Computed values

1. a free-standing (100) film of 8 cation layers cut from non-polar orthorhombic (Pbcn) ZrO2, indexed on a 5.0 × 5.6 × 5.2 Å cell, bare: r²SCAN on r²SCAN+rVV10 geometries (remark: not checked against measurements) parent bulk phase energy with the monoclinic (P21/c) bulk set to zero 125.9 meV per cation
2. a free-standing (010) film of 4 cation layers cut from polar orthorhombic (Pca21) HfO2, polar axis c, with 2 × (O replaced by 2 F) on each face per 26 Å² cell: r²SCAN on r²SCAN+rVV10 geometries (remark: not checked against measurements) parent bulk phase energy with the monoclinic (P21/c) bulk set to zero 61.7 meV per cation
3. free-standing Hf₀.₅Zr₀.₅O₂ slab (parent phase: polar orthorhombic Pca21, orientation: (001), cation layers: 3), polarization along the c axis, alternating Hf/Zr layers, bare surfaces: r²SCAN+rVV10 (remark: not checked against measurements) parent bulk phase energy with the monoclinic (P21/c) bulk set to zero 39.3 meV per cation